Task: estimate the LDA result for zinc blende BAs (+3% uniaxial strain along [111]).
Answer: orientationally averaged effective hole mass (harmonic average) 0.239 m0

Q: What does PBE give for ordered AlP0.5Sb0.5 (P3m1) (at 0.5 GPa) (remark: doubtful: the gap is so narrow that the bands may be inverted)?
A: The orientationally averaged effective hole mass (harmonic average) is 0.266 m0.

Q: What does optB88-vdW give for AlBN2 (P-4m2) (+2% biaxial strain in the (110) plane, other dimensions held)?
A: The orientationally averaged effective hole mass (harmonic average) is 0.703 m0, the strain energy is 11.82 meV atom⁻¹ and the average of the two in-plane principal stresses (tension taken as positive) is 11.38 GPa.

Q: What does GLLB-SC give for AgScSe2 (P-3m1) (+1.5% biaxial strain in the (0001) plane, other dimensions held)?
A: The orientationally averaged effective hole mass (harmonic average) is 0.313 m0.

Q: What does WC give for hexagonal La2O3 (P-3m1) (-1.2% uniaxial strain along [0001]) (remark: doubtful)?
A: The orientationally averaged effective hole mass (harmonic average) is 1.764 m0.

Task: estimate the PBEsol result for ordered ZnS0.5Te0.5 (P3m1) (remark: doubtful: the gap is so narrow that the bands may be inverted).
Answer: orientationally averaged effective hole mass (harmonic average) 0.212 m0

Task: estimate the LDA result for ordered AlP0.5As0.5 (I-42d).
Answer: orientationally averaged effective hole mass (harmonic average) 0.288 m0, Voigt–Reuss–Hill shear modulus 44.29 GPa, E_VRH 112.7 GPa, c11 122.6 GPa and c12 62.63 GPa

Task: estimate the r²SCAN result for Ca4SO3 (Pm-3m).
Answer: orientationally averaged effective hole mass (harmonic average) 0.753 m0